A neutral O atom on N's site in clean InN(0001)-(2×2) with In adatoms (in-plane supercell area 1.30 nm²) was studied in r2SCAN+rVV10 (remark: the polar slab has an unscreened field), where its bond length averaged over all bonds from a second-atomic-layer O atom to the host lattice equals 2.29 Å, its mean length of the O atom's bonds to the host (in the fourth atomic layer) equals 2.22 Å and its mean bond length ⟨d(O–host)⟩ for O at a site in the 6th atomic layer equals 2.22 Å.
Within r2SCAN+rVV10, a neutral O atom on N's site in clean GaN(10-10) (1.32 nm² cell) (remark: the dopant has lost some of that site's bonds; the reference has a trapped carrier, so it depends on that one's depth) is found to have a mean O–host bond distance with O in the 3rd atomic layer of 1.95 Å.